Relaxed structures from a DFT study of Ag (Fm-3m); in shear on (111) along [1-10]

They can include metastable forms, forms that only their symmetry keeps from distorting, and reference structures, such as a clean host or a free molecule. Many lattices were held, and may come from another functional.

The crystal (Ag), relaxed in r2SCAN with its shear strain held at 1.4% and its other strains free:
{"group": "P-1", "cell": {"a": 2.89, "b": 2.896, "c": 2.903, "alpha": 119.75, "beta": 119.5, "gamma": 90.46}, "sites": [["Ag", "1a", 0, 0, 0]]}

The crystal (Ag), relaxed in r2SCAN with its shear strain held at 3.5% and its other strains free:
{"group": "P-1", "cell": {"a": 2.873, "b": 2.887, "c": 2.899, "alpha": 119.35, "beta": 118.67, "gamma": 91.32}, "sites": [["Ag", "1a", 0, 0, 0]]}

The crystal (Ag), relaxed in r2SCAN with its shear strain held at 7% and its other strains free:
{"group": "P-1", "cell": {"a": 2.852, "b": 2.874, "c": 2.888, "alpha": 118.55, "beta": 117.16, "gamma": 93.16}, "sites": [["Ag", "1a", 0, 0, 0]]}

The crystal (Ag), relaxed in r2SCAN with its shear strain held at 10.5% and its other strains free:
{"group": "P-1", "cell": {"a": 2.838, "b": 2.863, "c": 2.875, "alpha": 117.73, "beta": 115.56, "gamma": 95.28}, "sites": [["Ag", "1a", 0, 0, 0]]}

The crystal (Ag), relaxed in r2SCAN with its shear strain held at 14% and its other strains free:
{"group": "P-1", "cell": {"a": 2.83, "b": 2.853, "c": 2.864, "alpha": 116.98, "beta": 113.88, "gamma": 97.52}, "sites": [["Ag", "1a", 0, 0, 0]]}

The crystal (Ag), relaxed in r2SCAN with its shear strain held at 17.5% and its other strains free:
{"group": "P-1", "cell": {"a": 2.827, "b": 2.847, "c": 2.853, "alpha": 116.28, "beta": 112.18, "gamma": 99.83}, "sites": [["Ag", "1a", 0, 0, 0]]}

The crystal (Ag), relaxed in r2SCAN with its shear strain held at 12.25% and its other strains free:
{"group": "P-1", "cell": {"a": 2.833, "b": 2.858, "c": 2.869, "alpha": 117.35, "beta": 114.72, "gamma": 96.38}, "sites": [["Ag", "1a", 0, 0, 0]]}

The crystal (Ag), relaxed in PBEsol with its shear strain held at 1.4% and its other strains free:
{"group": "P-1", "cell": {"a": 2.854, "b": 2.86, "c": 2.867, "alpha": 119.75, "beta": 119.5, "gamma": 90.46}, "sites": [["Ag", "1a", 0, 0, 0]]}

The crystal (Ag), relaxed in PBEsol with its shear strain held at 3.5% and its other strains free:
{"group": "P-1", "cell": {"a": 2.837, "b": 2.851, "c": 2.863, "alpha": 119.36, "beta": 118.66, "gamma": 91.33}, "sites": [["Ag", "1a", 0, 0, 0]]}

The crystal (Ag), relaxed in PBEsol with its shear strain held at 7% and its other strains free:
{"group": "P-1", "cell": {"a": 2.816, "b": 2.838, "c": 2.853, "alpha": 118.57, "beta": 117.16, "gamma": 93.16}, "sites": [["Ag", "1a", 0, 0, 0]]}

The crystal (Ag), relaxed in PBEsol with its shear strain held at 10.5% and its other strains free:
{"group": "P-1", "cell": {"a": 2.802, "b": 2.827, "c": 2.84, "alpha": 117.74, "beta": 115.56, "gamma": 95.25}, "sites": [["Ag", "1a", 0, 0, 0]]}

The crystal (Ag), relaxed in PBEsol with its shear strain held at 14% and its other strains free:
{"group": "P-1", "cell": {"a": 2.794, "b": 2.818, "c": 2.828, "alpha": 116.97, "beta": 113.89, "gamma": 97.49}, "sites": [["Ag", "1a", 0, 0, 0]]}

The crystal (Ag), relaxed in PBEsol with its shear strain held at 17.5% and its other strains free:
{"group": "P-1", "cell": {"a": 2.79, "b": 2.811, "c": 2.817, "alpha": 116.3, "beta": 112.18, "gamma": 99.8}, "sites": [["Ag", "1a", 0, 0, 0]]}

The crystal (Ag), relaxed in PBEsol with its shear strain held at 12.25% and its other strains free:
{"group": "P-1", "cell": {"a": 2.798, "b": 2.823, "c": 2.834, "alpha": 117.37, "beta": 114.71, "gamma": 96.37}, "sites": [["Ag", "1a", 0, 0, 0]]}

The crystal (Ag), relaxed in RPBE with its shear strain held at 1.4% and its other strains free:
{"group": "P-1", "cell": {"a": 2.964, "b": 2.971, "c": 2.978, "alpha": 119.75, "beta": 119.5, "gamma": 90.45}, "sites": [["Ag", "1a", 0, 0, 0]]}

The crystal (Ag), relaxed in RPBE with its shear strain held at 3.5% and its other strains free:
{"group": "P-1", "cell": {"a": 2.946, "b": 2.962, "c": 2.974, "alpha": 119.38, "beta": 118.67, "gamma": 91.28}, "sites": [["Ag", "1a", 0, 0, 0]]}

The crystal (Ag), relaxed in RPBE with its shear strain held at 7% and its other strains free:
{"group": "P-1", "cell": {"a": 2.925, "b": 2.948, "c": 2.963, "alpha": 118.61, "beta": 117.15, "gamma": 93.11}, "sites": [["Ag", "1a", 0, 0, 0]]}

The crystal (Ag), relaxed in RPBE with its shear strain held at 10.5% and its other strains free:
{"group": "P-1", "cell": {"a": 2.91, "b": 2.937, "c": 2.95, "alpha": 117.81, "beta": 115.54, "gamma": 95.19}, "sites": [["Ag", "1a", 0, 0, 0]]}

The crystal (Ag), relaxed in RPBE with its shear strain held at 14% and its other strains free:
{"group": "P-1", "cell": {"a": 2.903, "b": 2.928, "c": 2.938, "alpha": 117.09, "beta": 113.85, "gamma": 97.43}, "sites": [["Ag", "1a", 0, 0, 0]]}

The crystal (Ag), relaxed in RPBE with its shear strain held at 17.5% and its other strains free:
{"group": "P-1", "cell": {"a": 2.9, "b": 2.921, "c": 2.927, "alpha": 116.44, "beta": 112.13, "gamma": 99.73}, "sites": [["Ag", "1a", 0, 0, 0]]}

The crystal (Ag), relaxed in RPBE with its shear strain held at 12.25% and its other strains free:
{"group": "P-1", "cell": {"a": 2.906, "b": 2.932, "c": 2.943, "alpha": 117.44, "beta": 114.69, "gamma": 96.31}, "sites": [["Ag", "1a", 0, 0, 0]]}
